According to RPBE, Ge diffusion along the Σ5 (210)[001] symmetric tilt grain boundary in fcc Al (remark: the same calculation in r2SCAN missed its lab check) has a migration barrier of the Ge_Al–V_Al complex in the [001] direction of 0.40 eV, a migration barrier of the Ge_Al–V_Al complex in the [1-20] direction of 0.48 eV, a migration energy of the Ge interstitial or interstitialcy along [001] of 0.30 eV and a migration energy of the Ge interstitial or interstitialcy along [1-20] of 0.61 eV.